Simulation summary

compound  space group  case  functional  result
Nb4N3  I4/mmm  interstitial In  r²SCAN  In Bader charge -0.51 e; In magnetic moment 0 μ_B; relaxation volume 20.4 Å³; shortest In-Nb interatomic distance 2.49 angstrom; shortest In-N interatomic distance 3.04 angstrom
m-hafnia  -  Nb_Hf–In_Hf complex, charge 0, atom: In with 7 O at 2.09 to 2.35 Å, part of the defect  r²SCAN  ground-state Bader charge of In 2.02 e